Simulation summary

When polar orthorhombic Hf0.5Zr0.5O2 (space group 29) with cation-site Ba at 3.12% and compensating O vacancies on 1.56% of the O sublattice ((111) film, -3% biaxial strain, one Zr16Hf15BaO63 SQS) is calculated with r2SCAN+rVV10, the mean polar shift of the anions from ideal fluorite positions is 0.312 Å.
We ran DFT-PBEsol on an ordered alloy with Y on 1 of 4 Al sites in Al1 N1 in P63mc, no. 186 (WZ structure, P3m1 Al3YN4 cell, charge state q = 0, Y substituted on whole (0001) planes, tension ∥ [0001], other σij = 0) (remark: the cell distorts with no load, and only one orientation of that was followed; a plane has slipped, so the cell is no longer wurtzite) and found that its true stress in tension at 14.1% strain is 32.8 GPa.
When a pair made of substitutional Mg on the Si site and an interstitial F atom in 4H-SiC in P63mc, no. 186 (ground-state structure at each charge state q) is calculated with HSEsol (remark: the spin is unsure; not checked against measurements), the minimum principal component of the elastic dipole tensor, charge state +1, Fermi level at the valence band maximum (positive for expansion) is 18.2 eV, the second-largest principal value of the elastic dipole tensor Pij at q = +1 with the Fermi level at the valence band edge (positive sign for expansion) is 19.4 eV and the largest principal elastic dipole component, q = +1, Fermi level referenced to and set at the VBM (positive sign for lattice dilation) is 27.7 eV.
We ran r2SCAN ΔSCF on r2SCAN+rVV10 geometries on a C atom (in C6H18N3Ti; bonded to 3 H and N; one of 2 alike) of the adsorbed product of the step N-Ti(NEtMe)3* + NH3 → N-Ti(NH2)(NEtMe)2* + HNEtMe (earlier: Ti(NEtMe)4 binds at N-H and loses NEtMe as HNEtMe) on (111) face of TiN with NH filling all positions of the missing next nitrogen layer (1.08 nm⁻² coverage) (remark: not checked against measurements; an idealized termination; the product may have lower forms; the hole is probably overscreened in this small cell) and found that its core-level C 1s binding-energy shift (relative to C bonded to 3 H and N in gaseous Ti(NEtMe)4, a mean over 4 such atoms, after adding the adsorbate-free surface's work function) is -2.38 eV and its final-state (screening) part of the C 1s shift (relative to C bonded to 3 H and N in gaseous Ti(NEtMe)4, a mean over 4 such atoms, after adding the adsorbate-free surface's work function) is -1.51 eV.
When the reaction Al(N(CH3)2)Cl* → AlCl* + N(CH3)2* on Al-terminated D023-ZrAl3(110) is calculated with optB88-vdW//rev-vdW-DF2 (remark: the same calculation in rev-vdW-DF2 missed its lab check), the reaction barrier measured from the adsorbed reactant is 0.91 eV.
We ran DFT-HSE06 on Rh on Mg's site in Mg3CdTe4 in P-43m (an ordered alloy) and found that its zero-phonon line (ZPL) for hole capture at q = -1 is 1.75 eV, its E_rel (h⁺ capture at q = -1) is 0.32 eV, its average phonon energy for hole capture in charge state -1 is 18 meV, its lower-bound Huang-Rhys factor for capture of a hole by the defect with charge -1 is 17.4, its classical barrier ΔEb for non-radiative hole capture in the -1 charge state is 1.62 eV and its photoluminescence peak energy for radiative recombination of a valence-band hole with the defect in charge state -1 is 1.43 eV.
When a single Cu adatom on Pt(111) under 3% of biaxial compression is calculated with r2SCAN+rVV10 (remark: this method missed its lab check on metal adatoms; the program warned about an electronic state), the atomic adsorption energy with respect to the isolated atom (negative means binding) is -3.597 eV.
We ran r2SCAN+rVV10 with PBEsol's Born charges and ε∞ on the perovskite phase of KNbO3 ((110) thin film, 0% in-plane biaxial strain, R3m, pseudocubic setting with a ≤ b, single domain, clamped cell, 0 K) (remark: this method missed its lab check; the cell is polar, so this may be a frozen ferroelectric's response; one mode may be slightly unstable; r2SCAN+rVV10 missed a lab check of how strain shifts anatase's soft mode) and found that its field-induced polarization perpendicular to the film at 1 MV/cm, for the softer field polarity is 3.19 μC/cm2 and its capacitive energy density at 1 MV/cm (E ⊥ film plane, softer bias direction) is 1.64 J/cm³.
We ran G0W0@ωB97X-D3(BJ)//ωB97X-D3(BJ) on gaseous ZrCp2Cl (name: chlorobis(cyclopentadienyl)zirconium) (remark: not checked against measurements) and found that its vertical ionization energy from occupied level 13 (counted from the HOMO, degenerate levels as one) is 18.2 eV, its vertical ionization energy from occupied level 14 (counted from the HOMO, degenerate levels as one) is 22.7 eV, its vertical ionization energy from occupied level 15 (counted from the HOMO, degenerate levels as one) is 22.9 eV, its vertical ionization energy from occupied level 16 (counted from the HOMO, degenerate levels as one) is 27.0 eV, its vertical ionization energy from occupied level 17 (counted from the HOMO, degenerate levels as one) is 35.4 eV and its vertical ionization energy from occupied level 18 (counted from the HOMO, degenerate levels as one) is 36.1 eV.
We ran DFT-r2SCAN on Li diffusion by exchange with a vacancy in Mo1 P1 in P-6m2, no. 187 (substituting for Mo, as a complex with a vacant Mo site) (remark: a structure wasn't relaxed in its final electronic state) and found that its q_Bader(Li) at the transition state is 0.86 e, its magnetic moment of Li at the transition state is 0 Bohr magnetons, its saddle-point relaxation volume is 6.3 Å^3, its closest Li-P contact in the saddle-point configuration is 2.49 Å and its closest Li-Mo contact in the saddle-point configuration is 3.16 Å.
When the loss of one H atom from adsorbed N2H4 to the Ir(111) surface, leaving NH2NH* and H*, at a chlorine precoverage of 7.8 atoms per nm² (in-plane cell area 1.03 nm²) is calculated with rev-vdW-DF2 (remark: not checked against measurements; the layer rearranges into a higher form than its reference, and a lower one may exist; the search may have missed a lower arrangement of the layer), the energy change of the surface reaction, each species adsorbed on its own is 0.82 eV.
We ran PBEsol ΔSCF on r2SCAN+rVV10 geometries on an F atom (in F5W; bonded to W, and to 2 La of the surface) of the adsorbed product of the step O-H* + WF6 → O-WF5* + HF on hydroxylated hexagonal La2O3(0001), with 10.0 OH per nm² (coverage 0.83 per nm²) (remark: its lab check passed, but had no case like this; one of several forms of this termination; the surface is metastable, as it has a lower form; the product may have lower forms; a little less sure, as it converged slowly) and found that its binding energy Eb of the fluorine 1s level with respect to the vacuum level of the surface without adsorbates (calibrated to one measured line) is 687.91 eV.
When solid Ti(C4H12AsClN2)(NMe2)Cl3 (C4H12AsClN2 has SMILES CN(C)[As](Cl)N(C)C) (molecular crystal, space group P21/c, 4 formula units per primitive cell) is calculated with r2SCAN-D4//rev-vdW-DF2 (remark: the same calculation in rev-vdW-DF2 missed its lab check on differences between like compounds; melting and decomposition are ignored; this method overstates metal-organics' vapor pressures, on average over tenfold), the common logarithm of the equilibrium vapor pressure in Pa at 25 °C is -3.0, the common logarithm of the equilibrium vapor pressure in Pa at 125 °C is 1.9, the common logarithm of the equilibrium vapor pressure in Pa at 175 °C is 3.5, the common logarithm of the equilibrium vapor pressure in Pa at 225 °C is 4.8 and the sublimation temperature T_sub at a vapour pressure of 1 mmHg is 404 K.
When a pair made of substitutional W on the Hf site and interstitial O in ordered Hf0.5Zr0.5O2 in Pc, no. 7 (polar orthorhombic phase, Hf and Zr in alternate (001) planes, charge -1, spin 1/2, about C1 symmetry, nucleus: Zr with 7 O at 2.05 to 2.28 Å, 3.48 Å from the atom with the most spin) is calculated with DD-PBE0 on HSE06 geometries, the net unpaired spin inside the atomic Voronoi polyhedron is 0.009 electrons.
When substitutional Mn on the Si site in zinc-blende Si0.5Ge0.5 (an ordered alloy, charge -2, spin 5/2, about Td symmetry, nucleus: Ge with 3 Si at 2.37 Å and 1 Mn at 2.46 Å, 2.46 Å from the atom with the most spin, mean of 4 alike) is calculated with PBEsol on HSE06 geometries (remark: the isotropic part lacks core polarization), the a_iso(⁷³Ge) is 5.46 MHz and the anisotropic ⁷³Ge hyperfine coupling constant b (A∥ = a + 2b) is -0.16 MHz.
We ran binary-encounter-Bethe (BEB) theory on Hartree-Fock orbitals with an ωB97M-V threshold on gaseous Mo(CO)4(py) (name: tetracarbonyl(pyridine)molybdenum) (remark: not checked against measurements) and found that its total electron-impact ionization cross section at 50 eV is 25.1 Å², its total electron-impact ionization cross section at 70 eV is 27.3 Å², its total electron-impact ionization cross section at 100 eV is 27.3 Å², its total electron-impact ionization cross section at 200 eV is 22.6 Å², its total electron-impact ionization cross section at 500 eV is 13.7 Å² and its total electron-impact ionization cross section at 1000 eV is 8.44 Å².
We ran DFT-HSE06 on a pair made of substitutional Al on the Ga site and substitutional Zn on the Ga site in Ga1 N1 (charge 0, spin 1/2, about C1 symmetry, nucleus: Al with 4 N at 1.86 to 1.91 Å, part of the defect, 3.83 Å from the atom with the most spin) (remark: the isotropic part lacks core polarization) and found that its ²⁷Al principal hyperfine constant Aii (smallest in magnitude) is -1.88 MHz, its ²⁷Al principal hyperfine constant Aii (middle in magnitude) is -2.61 MHz and its ²⁷Al principal hyperfine constant Aii (largest in magnitude) is -2.63 MHz.
We ran DFT-r2SCAN on 6.25 cat.% Al + 3.12 cat.% Si co-doped tetragonal ZrO2 (P42/nmc) with compensating O vacancies on 1.56% of O sites (fully relaxed, single Zr29Al2SiO63 SQS) (remark: the same calculation in r2SCAN+rVV10 missed its lab check; the polar phase is strongly distorted) and found that its energy relative to the polar o-phase (Pca2_1) is -33.8 meV per formula unit.
We ran r2SCAN+rVV10 on rev-vdW-DF2 geometries on an ordered monolayer of the phosphonic acid C18H39O3P (R-PO(OH)2 → RPO3H* + ½ H2, R = octadecyl) on uncoated θ-TaN(0001) whose outermost layer is Ta (3.84 × 10¹⁴ molecules/cm², 2 per cell) (remark: not checked against measurements) and found that its work function of the unfunctionalized surface is 5.24 eV.
When B trapped at a vacancy of N in C1 N1 Ti2 in I41/amd, no. 141 is calculated with DFT-r2SCAN (remark: not checked against measurements), the log₁₀(N_vac/N_host) for a trapped B fraction of 0.5 at T = 100 °C is -52.0, the log₁₀(N_vac/N_host) for a trapped B fraction of 0.5 at T = 400 °C is -29.0 and the log₁₀(N_vac/N_host) for a trapped B fraction of 0.5 at T = 800 °C is -18.4.
We ran RPBE//rev-vdW-DF2 on SiCl4* → SiCl3* + Cl* on the Si-terminated MnP-type RhSi(011) surface (b < a < c setting) with 12.6 Si nm⁻² preadsorbed (in-plane cell area 1.58 nm²) (remark: the search may have missed a lower arrangement of the layer; the saddle is mainly another motion than the bond's breaking) and found that its ETS relative to the gas-phase reactant is 1.12 eV.
We ran PBEsol ΔSCF on r2SCAN+rVV10 geometries on a C atom (in C9H21O3Ti; bonded to 3 H and C; C-C 1.52 Å; one of 2 alike) of the adsorbed product of the step Ti(OiPr)4 → Ti(OiPr)3* + OiPr* on clean (10-10) surface of wurtzite ZnO (0.75 nm⁻² coverage) (remark: its lab check passed, but had no case like this; the product may have lower forms) and found that its binding energy Eb of the carbon 1s level with respect to the vacuum level of the surface without adsorbates (calibrated to one measured line) is 290.72 eV.
When gaseous FeF2 (name: iron difluoride) is calculated with G0W0@ωB97X-D3(BJ)//ωB97X-D3(BJ) (remark: not checked against measurements), the vertical ionization energy from occupied level 1 (counted from the HOMO, degenerate levels as one) is 10.7 eV, the vertical ionization energy from occupied level 2 (counted from the HOMO, degenerate levels as one) is 12.5 eV, the vertical ionization energy from occupied level 3 (counted from the HOMO, degenerate levels as one) is 12.8 eV, the vertical ionization energy from occupied level 4 (counted from the HOMO, degenerate levels as one) is 13.5 eV, the vertical ionization energy from occupied level 5 (counted from the HOMO, degenerate levels as one) is 14.1 eV and the vertical ionization energy from occupied level 6 (counted from the HOMO, degenerate levels as one) is 14.5 eV.
We ran PBEsol ΔSCF on r2SCAN+rVV10 geometries on a Ge atom (in GeI2; bonded to 2 I, and to 2 O of the surface) of the adsorbed product of the step O-H* + O-GeI3* → (O)2GeI2* + HI (earlier: GeI4 binds at O-H and loses I as HI) on amorphous SiO2 with a surface OH density of 4.1 nm⁻² (0.69 nm⁻² coverage) (remark: not checked against measurements; one small patch, and a learned potential made the glass; the surface is metastable, as it has a lower form; a 3p hole stands in for the 3d one; the product may have lower forms) and found that its germanium 3d5/2 core-electron binding energy shift (ΔCEBE) from Ge bonded to 4 I in gaseous GeI4 is 0.18 eV.